Calculated properties

According to binary-encounter-Bethe (BEB) theory on G0W0 levels//ωB97X-D3(BJ), gaseous Ta(NMe2)5 (name: pentakis(dimethylamido)tantalum (PDMAT)) (remark: not checked against measurements) has a peak value of the total electron ionisation cross-section Q_ion of 51.2 Å² and an electron impact energy at maximum σ_ion of 72 eV. At the binary-encounter-Bethe (BEB) theory on Hartree-Fock orbitals with an ωB97M-V threshold level, gaseous SnCl2(OMe) (name: dichloro(methoxo)tin) (remark: this method missed its lab check) shows a peak value of the total electron ionisation cross-section Q_ion of 13.5 Å². According to binary-encounter-Bethe (BEB) theory on Hartree-Fock orbitals with an ωB97M-V threshold, gaseous CI3 (name: triiodomethyl radical) (remark: this method missed its lab check) has a peak value of the total electron ionisation cross-section Q_ion of 17.1 Å². According to binary-encounter-Bethe (BEB) theory on G0W0 levels//ωB97X-D3(BJ), gaseous SiCl3Br (name: bromotrichlorosilane) (remark: this method missed its lab check) has a peak value of the total electron ionisation cross-section Q_ion of 16.5 Å².